DFT results

| Crystal | Symmetry | Case | Method | Remark | Result |
|---|---|---|---|---|---|
| EtSH adsorbed on bare α-Al2O3(0001) | - | coverage 0.73 per nm², intact | r2SCAN+rVV10 | - | adsorbate net charge from Bader analysis 0.03 e; adsorption-induced vacuum level shift -0.51 eV |
| isolated Li⁰–Ba⁰ atom pair | - | lowest-energy electronic solution found, vs. two non-interacting atoms | scalar-relativistic PBE0 | not checked against measurements | pair potential V(r) at r = 0.35 Å 968.3 eV; pair potential V(r) at r = 0.4 Å 704.9 eV; pair potential V(r) at r = 0.45 Å 528.7 eV; pair potential V(r) at r = 0.5 Å 404.5 eV; pair potential V(r) at r = 0.6 Å 243.8 eV; pair potential V(r) at r = 0.7 Å 151.9 eV |
| one Mo atom on free-standing monolayer 1H-MoTe2 with O in place of one Te of the upper face | - | at its deepest site | r2SCAN+rVV10 | - | distance of closest approach between Mo and Te atoms 2.68 angstrom |
| Hf(N(CH3)2)Cp adsorbed on Hf/N-terminated HfN(100) | - | - | r2SCAN+rVV10//rev-vdW-DF2 | the same calculation in rev-vdW-DF2 missed its lab check; the program warned about an electronic state | E_f (vs. Hf(s), CH4(g), NH3(g), H2(g)) 5.15 eV |
| substitutional Sb (Ru site, 2.2 Å deep) in Ru/Si-terminated RuSi(110) (CsCl prototype) | - | - | RPBE on rescaled rev-vdW-DF2 geometries | the same calculation in rev-vdW-DF2 missed its lab check on pure metals; metastable, as a structure with a displaced host atom lies over 1 eV lower | substitution energy of Sb for Ru (Sb referenced to gas-phase SbH3 minus 3/2 H2, Ru to solid Ru) 3.41 eV; ΔE_seg (this site minus the equivalent site at 4.2 Å depth) -1.03 eV |
| otherwise H-covered Si(111) | - | reaction SiH3CH3(g) → SiH2CH3* + H* (dissociative adsorption) at two neighbouring top atoms (bare Si and bare Si), 1.15 nm² cell | transition-state theory on rev-vdW-DF2//r2SCAN+rVV10 | r2SCAN+rVV10 missed its lab check on barriers | log10 of the rate in s⁻¹ per unoccupied site for gas-phase reactant at 1 Torr crossing the barrier at 400 °C 4.3; log10 of the rate in s⁻¹ per unoccupied site for gas-phase reactant at 1 Torr crossing the barrier at 600 °C 3.8; log10 of the rate in s⁻¹ per unoccupied site for gas-phase reactant at 1 Torr crossing the barrier at 800 °C 3.6; log10 of the rate in s⁻¹ per unoccupied site for gas-phase reactant at 1 Torr crossing the barrier at 1000 °C 3.4; log10[k(400 °C)/s⁻¹], starting from the adsorbed state 10.9; log10[k(600 °C)/s⁻¹], starting from the adsorbed state 11.1 |
| a-InGaZnO4 obtained at a quenching rate of 3 K ps⁻¹ | - | O atom (neighbours Ga at 1.88 Å (which has 4 O), Ga at 1.90 Å (5 O), In at 2.10 Å (5 O)), quenched structure 5, no defects | HSE06 ΔSCF on r2SCAN geometries | not checked against measurements; a learned potential made the glass | O 1s core-level shift (CLS) from the mean O binding energy in the pristine film 0.20 eV |
| rutile GeO2 | P42/mnm | As migration by the interstitial mechanism, path: the lowest for long-range travel along one line, charge +3 | HSE06 | not checked against measurements | migration barrier 1.96 eV |
| the aqueous cleavage of the Si-O bond of Si(OH)F2-OSiH3 (a cluster model of SiO2) by acetic acid | - | 3 further explicit waters, etchant at 1 mol/L, associative path | r2SCAN-D4/SMD//B3LYP-D4 | this method missed its lab check; the change with temperature is unreliable | common logarithm of the transition-state theory (TST) rate per bond per second in 1 molar etchant at 80 °C 0.8 |
| the reaction HCHO* → CH2* + O* on Mo/Si-terminated tetragonal MoSi2(110) | - | - | harmonic transition-state theory on rev-vdW-DF2 | this method missed its lab check on barriers | log10 k_fwd (s⁻¹) at 200 °C 5.3; log10 k_fwd (s⁻¹) at 300 °C 6.8; log10 k_fwd (s⁻¹) at 400 °C 7.8; 300 °C reverse rate constant per site at unit coverages, log10(k/s⁻¹) -1.6; base-10 logarithm of the reactive sticking coefficient at 300 °C 0.0 |
| Zn in place of one Pd atom 4.5 Å below the Pd(111) surface | - | - | r2SCAN+rVV10 on rescaled rev-vdW-DF2 geometries | the same calculation in rev-vdW-DF2 missed its lab check on pure metals | Zn_Pd defect formation energy with chemical potentials from solid Zn and solid Pd -1.59 eV |
| loss of one F atom from adsorbed SiF2CH3 to the Co/Si-terminated CoSi(100) surface, leaving SiFCH3* and F* | - | - | RPBE//rev-vdW-DF2 | no saddle was found on the path; the top lies below the separated reactants or products | energy barrier of the proposed pathway from the adsorbed reactant 0.39 eV |